Calculated properties

With r2SCAN+U, we obtain for CoF3 (Ibam) a largest altermagnetic splitting between spin-up and spin-down bands of 0.30 eV, an average altermagnetic spin splitting of 0.061 eV and an energy by which the lowest altermagnetic ordering is favored over its best non-AM competitor of 59.2 meV per magnetic atom. Calculations on CuH$_4$Ni$_2$O$_{10}$P$_2$ (P2$_1$/c, monoclinic) with DFT (r2SCAN) yield a largest altermagnetic splitting between spin-up and spin-down bands of 0.08 eV, an average altermagnetic spin splitting of 0.012 eV and an energy by which the lowest altermagnetic ordering is favored over its best non-AM competitor of 1.2 meV per magnetic atom. With r2SCAN+U, we obtain for CrNi$_2$O$_5$ (I4$_1$/amd, tetragonal) a largest altermagnetic splitting between spin-up and spin-down bands of 0.30 eV, an average altermagnetic spin splitting of 0.067 eV and an energy by which the lowest altermagnetic ordering is favored over its best non-AM competitor of 23.0 meV per magnetic atom. Calculations on Li$_2$Mn$_2$OSe$_2$ (I4/mmm, tetragonal) with DFT (r2SCAN) yield a largest altermagnetic splitting between spin-up and spin-down bands of 1.34 eV, an average altermagnetic spin splitting of 0.535 eV and an energy by which the lowest altermagnetic ordering is favored over its best non-AM competitor of 0.2 meV per magnetic atom.